First-principles data

r2SCAN predicts that a normal Si-O bond near the interface of a-SiO2 on beta-Ga2O3(-201) (1.7 Å into the amorphous SiO2 from interface 1, total charge 0, reaction: Si-O + a free H atom → Si• + H-O) (remark: one path at one site in one model; the bonds that change differ from those named; an end point may not be fully relaxed; the path dips below its start; the reactants have a lower arrangement; not checked against measurements) has an energy of the initial state relative to the neutral site alone and a free H atom of 0.21 eV.

r2SCAN predicts that an O vacancy near the polar 4H-SiC/SiO2 interfaces (model 4) (3.3 Å into the amorphous SiO2 from interface 1, the Si face, (0001), of 4H-SiC against SiO2, total charge 0, reaction: Si-Si + a free H atom → Si• + H-Si, or a bridge of H) (remark: one path at one site in one model; may include a change elsewhere in the stack; not checked against measurements) has an energy of the initial state relative to the neutral site alone and a free H atom of -0.08 eV and an energy of the final state relative to the neutral site alone and a free H atom of -2.28 eV.

r²SCAN+rVV10 gives an O vacancy near the interface of SiO2 on Si0.5Ge0.5(001) strained to Si (5.7 Å into the amorphous SiO2 from interface 1, total charge 0, reaction: Si-Si + a free H atom → Si• + H-Si, or a bridge of H) (remark: one path at one site in one model; the start is hardly a minimum; not checked against measurements) an energy of the initial state relative to the neutral site alone and a free H atom of -0.16 eV.